orthorhombic CsPaMoO6 (Imma) by r2SCAN meta-GGA → electron effective mass 1.10 m_e
tetragonal ScTi4Fe5 (P4/mmm) by r2SCAN meta-GGA → mean Bader charge (Sc) 1.37 e, mean Bader charge (Ti) 1.29 e, mean Bader charge (Fe) -1.31 e
triclinic Ca4Al2(CO3)(OH)12·5H2O (P1) by r2SCAN+rVV10 → electrons per atom (filled shells, O 2p) 5.1, band centre from the valence band top (filled shells, O 2p) -2.73 eV
hexagonal Cr4AlC2P (P-6m2) by r2SCAN meta-GGA → states at the Fermi level 0.52 per eV per atom
monoclinic FeO(SO4) (C2/c) by r2SCAN+U → bulk modulus 61 GPa
orthorhombic Cs3Ge2Br4Cl3 (Imm2) by r2SCAN+rVV10 → electron effective mass 0.23 m_e
trigonal KTlHfCl6 (P-31c) by r2SCAN+rVV10 → volume 31.4 Å³/atom
orthorhombic MgNiMnO(PO4)2 (Pnma) by r2SCAN+U → mean Bader basin volume (Mg) 5.5 Å³, mean Bader basin volume (Ni) 8.7 Å³, mean Bader basin volume (Mn) 6.9 Å³, mean Bader basin volume (P) 2.7 Å³, mean Bader basin volume (O) 13.9 Å³
triclinic FeV5O12 (P1) by r2SCAN+U → effective density of valence states at 300 K 5.6e+19 per cm³, distance to the next valence band of its spin 0.21 eV, distance to the valence top of the other spin 0.86 eV
Y4Au3In (P4/mmm) by r2SCAN meta-GGA → width of hyperbolic range 0.00 eV, mean interband ε2 from 800 to 2500 nm 28
orthorhombic LaCuSi2 (Cmcm) by r2SCAN meta-GGA → states at the Fermi level 0.25 per eV per atom
orthorhombic Pt5Zn2Sn (Pbam) by r2SCAN meta-GGA → states at the Fermi level per eV per atom of its element (Pt 5d) 0.16, states at the Fermi level per eV per atom of its element (Zn 3d) 0.004, states at the Fermi level per eV per atom of its element (Sn 5s) 0.018, states at the Fermi level per eV per atom of its element (Sn 5p) 0.16
monoclinic RhPd3B2 (C2/m) by r2SCAN meta-GGA → plasma frequency 4.29 eV, rms Fermi velocity 5.54 ×10⁵ m/s, resistivity times mean free path 15.9 ×10⁻¹⁶ Ω m², lowest plasma frequency 3.74 eV, highest plasma frequency 4.83 eV, resistivity times mean free path along best axis 13.7 ×10⁻¹⁶ Ω m²
rhombohedral YFe2Co (R-3m) by r2SCAN meta-GGA → site moments (Fe) 2.76 μB
monoclinic CaCrP4O12 (C2/c) by r2SCAN+U → calculated band gap 2.07 eV
trigonal CsLi2AcSb2 (P-3m1) by r2SCAN+rVV10 → energy above hull 0.0 meV/atom, cohesive energy 3.22 eV/atom, density 5.12 g/cm³, formation energy with spin-orbit coupling -0.977 eV/atom